Crystal & System & Theory & Remark & Result \\
\hline
amorphous SiO2 on amorphous InGaZnO4 & In atom (bonded to 5 O at 1.98 to 2.24 Å; 2.9 Å from the defect's centre; 0.2 Å into the amorphous SiO2 from the interface) at an O vacancy with added H (charge +1; 0.4 Å into the amorphous SiO2 from the interface) in a stack & r²SCAN ΔSCF on HSE06 geometries & atoms' shifts narrowly missed their lab check; one small model of the interface & core-level In 3d binding-energy shift (relative to the same atom without the defect) 0.58 eV \\
SiO$_2$(0001) (α-quartz, 9.7 geminal SiOH/nm²) & ordered monolayer of the aminosilane C16H21NSi (O-H* + R-SiMe2(NMe2) → O-SiMe2R* + HNMe2, R = biphenyl-4-yl), coverage 3.25 molecules nm⁻², 2 per surface cell & rev-vdW-DF2 & this kind of calculation missed its lab check & monolayer thickness (from the uncoated surface's top atom to the molecules', not counting H) 9.1 Å \\
Al(Me-amd)(CH$_3$)$_2$(ads) → Al(CH$_3$)$_2$(ads) + Me-amd(ads) on RhAl(110) (Al/Rh-terminated) & Me-amd: N,N'-dimethylacetamidinate & optB88-vdW//rev-vdW-DF2 & this method puts whole depositions too far uphill & reaction energy (each species adsorbed separately) 0.25 eV \\
CH$_3$CH$_2$CH$_2$CH$_2$* → CH$_3$CH$_2$CH$_2$CH* + H* on the Si-terminated (10$\bar{1}$1) surface of hexagonal MoSi$_2$ & - & rev-vdW-DF2 & this method missed its lab check & activation barrier from the adsorbed reactant 0.79 eV \\
wurtzite GaN containing 8.33 at.% ytterbium relative to total cations & fully relaxed, single Ga$_{44}$Yb$_4$N$_{48}$ SQS, single domain & r2SCAN & not checked against measurements & piezoelectric constant e33 1.01 C/m²; piezoelectric constant e31 -0.46 C/m²; piezoelectric constant e15 -0.28 C/m²; piezoelectric constant e31,f of a clamped film -0.78 C/m² \\
the reaction NH3* → NH2* + H* on Ni(111) & - & r²SCAN+rVV10//rev-vdW-DF2 & the same calculation in rev-vdW-DF2 missed its lab check & activation barrier from the adsorbed reactant 1.28 eV; energy of the transition state relative to the gas-phase reactant 0.23 eV \\
aqueous-phase [Au(OH)$_3$(H$_2$O)] & square planar, spin multiplicity 1 & B3LYP-D4/C-PCM with no outer waters & - & shortest bond length from Au to hydroxide 1.955 Å; longest bond length from Au to hydroxide 1.994 Å; bond length from Au to water 2.088 Å \\
splitting of Si$_3$H$_8$* into SiH$_3$SiH$_2$* + SiH$_3$* on the mixed nickel/silicon-terminated NiSi(111) surface & - & r²SCAN+rVV10//rev-vdW-DF2 & the same calculation in rev-vdW-DF2 missed its lab check & activation barrier from the adsorbed reactant 0.39 eV; energy of the transition state relative to the gas-phase reactant -0.25 eV \\